Computed values

At the HSE06 level, a single H₂O (molecular or dissociated into 2 OH) in a-InZnO (In:Zn = 2:1) (Fermi level at the conduction band minimum, versus a gas-phase water molecule) (remark: a learned potential made the glass; not checked against measurements, and a related check on crystals missed; without dispersion) shows a spread (standard deviation) of the formation energy across near-void sites, charge state 0, dissociated into two hydroxyls of 0.53 eV and a site-to-site standard deviation of the formation energy at void-adjacent sites for the undissociated molecule, q = 0 of 0.31 eV.